Q: What does HSE06+SOC give for Sr2AuAs in Fm-3m, cubic?
A: The intrinsic Seebeck coefficient at 600 K with DOS scattering is 126 μV/K and the intrinsic Seebeck coefficient at 900 K with DOS scattering is 87 μV/K.